DFT results

At the MACE-MPA-0 (machine-learned potential) level, Te substituting for Bi in RhBiS (space group P213) (1 in 8) shows an energy of substitution of 0.0 eV.
According to DFT (PBEsol), a (100) film of BaAgSb (about 7 Å thick (on the ordered crystal's own axes), with Li for the outermost Ag) has an average nearest-neighbor distance ⟨d_NN⟩ of 2.925 Å, a z_max − z_min of the atomic positions of 6.110 Å and a nearest-neighbour distance from a substitution site to the rest of the slab of 2.781 Å.
According to DFT (PBEsol), a slab cut parallel to the (10-10) plane of CuRh3Ti2 (thickness ≈ 7 Å, indexed as {211} in the underlying cubic cell, Ag substituted for the outermost Cu) has an average nearest-neighbor distance ⟨d_NN⟩ of 2.504 Å, a z_max − z_min of the atomic positions of 6.680 Å and a nearest-neighbour distance from a substitution site to the rest of the slab of 2.717 Å.
According to r2SCAN meta-GGA, the (010) surface of Zr2CoGa (space group P21/m) (3.7 Å film) has a work function φ of 3.9 eV.
According to r2SCAN+SOC, CaCu2Ge2Sc (space group P-3m1) has an average DOS within approximately ±0.2 eV of the Fermi level of 0.397 states/eV per atom.
At the r2SCAN+rVV10 level, oxygen on the sulfur site (O_S) in Cu3NbS2Te2 (space group Cmm2) (sublattice concentration 1/8) shows a calculated largest gap near E_F of 1.124 eV and a calculated E_LUMO − E_HOMO of 1.124 eV.
According to r2SCAN meta-GGA, the (10-10) face of Cu3Ga2Y (space group P63/mmc) (thickness t = 3.5 Å) has a specific surface energy of 1.5 J m-2.
At the SOGGA level, CuTi3 (space group P4/mmm) shows an average DOS within approximately ±0.2 eV of the Fermi level of 0.951 states/eV per atom and a mean Fermi speed of 2.133 10⁵ m/s.